- freestanding Hf₀.₅Zr₀.₅O₂ membrane with (011) faces and 8 cation layers, derived from the monoclinic P21/c polymorph, ordered in alternate Hf and Zr planes, surface peroxide formed by adding 3 O per face to a 38 Å² cell: r2SCAN+rVV10 (remark: not checked against measurements) interlayer spacing between cation layers 1 and 2 (numbered from the surface with the higher vacuum level) 1.449 Å, interlayer spacing between cation layers 2 and 3 (numbered from the surface with the higher vacuum level) 2.150 Å, interlayer spacing between cation layers 3 and 4 (numbered from the surface with the higher vacuum level) 1.546 Å, interlayer spacing between cation layers 4 and 5 (numbered from the surface with the higher vacuum level) 2.137 Å, interlayer spacing between cation layers 5 and 6 (numbered from the surface with the higher vacuum level) 1.571 Å, interlayer spacing between cation layers 6 and 7 (numbered from the surface with the higher vacuum level) 2.136 Å
- a free-standing (011) film of 12 cation layers cut from polar orthorhombic (Pca21) HfO2, polar axis c, bare: r2SCAN+rVV10 (remark: not checked against measurements; it may have no barrier to the lower form; only metastable) distance between cation planes 1 and 2, counting from the positively polarised side 1.332 Å, distance between cation planes 3 and 4, counting from the positively polarised side 1.686 Å